Simulation summary

When BeZn2CdS4 (P-42m, no. 111) is calculated with r²SCAN (remark: without LO-TO splitting), the top zone-centre optical mode is 471 1/cm.